When the fourth transition state in the aqueous cleavage of the Ge-N bond of GeF3-NH2 (a cluster model of the oxidised surface of a nitride of Ge) by F⁻ (3 further explicit waters, etchant at 1 mol/L, associative path; at this point: Ge-F forms) is calculated with ωB97M-V/SMD//B3LYP-D4, the WBI of the Ge–N bond to the leaving group is 0.56, the IAO atomic charge at the Ge centre is 1.83 e, the IAO charge on the leaving N is -0.75 e and the forming-bond Ge–F Wiberg index is 0.08.